Simulation summary

cubic barium fluoride, Ba-site Y, on 1 of 8 sublattice sites
functional: PBEsol
remark: doubtful
net spin moment of the cell: 0.111 μB
largest spin moment on one atom: 0.002 μB

W2MoS6, neutral Mo-on-S antisite (next to 2 Mo and 1 W) in a sheet, 27-atom cell
functional: PBEsol
remark: doubtful
largest spin moment on one atom: 1.387 μB

α-cristobalite-like CO2 (P41212), (001) surface, 7.1 Å film
functional: BLYP
ionization potential: 9.1 eV

Ti4Co4SbAs3 (P-43m)
functional: PBE
calculated band gap: 1.2 eV

SnHgSeTe (Pm), Al substituting for Hg (next to 1 Se and 5 Te), under -1.6% of biaxial strain in the (100) plane ({100} on the underlying tetragonal axes), 1 in 8
functional: rVV10
density of states within about 0.4 eV of the Fermi level: 0.336 states/eV per atom

TaNbCS (Imm2), (010) surface, 4.7 Å film
functional: MACE-MPA-0 (machine-learned potential)
surface energy: 1.7 J/m²

NbSSe (P6₃mc, no. 186), two-dimensional (2D) nanosheet, 2 ML
functional: LDA
density of states within about 0.2 eV of the Fermi level: 0.877 states/eV per atom

SnSi₅Ge₆ (Cm, no. 8), neutral Ge monovacancy (site 4 of 6), relative to the pure elements, supercell of 36 atoms
functional: MACE-MPA-0 (machine-learned potential)
defect formation energy: 1.9 eV

magnesium metavanadate (110) surface (C2/m, no. 12), d_slab = 9.8 Å
functional: PET-OMat-S (machine-learned potential)
surface energy: 0.5 J/m²

AlIn₂As₃ (112̄0) surface (P3m1, no. 156), d_slab = 6.4 Å
functional: revPBE
calculated band gap: 0.6 eV

zinc tin antimonide (Fdd2, no. 43)
functional: PBEsol
volume: 31 Å³ per atom

ZnCd₄MgSe₃S₃ (Pm, no. 6)
functional: LDA
density: 4.968 g/cm³
mean distance to the nearest neighbour: 2.454 Å
lattice constant a: 7.097 Å
lattice constant b: 4.082 Å
lattice constant c: 10.06 Å
β of the conventional cell: 90.03 °